DFT results

When [Ba(C3H2O4)(OH)(H2O)5]⁻ dissolved in water (distorted capped trigonal prismatic, singlet, ligand bound by 1 carboxyl O; ligand, in any protonation state: malonate) is calculated with B3LYP-D4/C-PCM with no outer waters, the Ba–O(carboxyl) bond length is 2.769 Å, the barium–hydroxide bond length is 2.544 Å, the shortest Ba–OH2 bond length is 2.820 Å and the maximum Ba–O distance to coordinated water is 2.865 Å.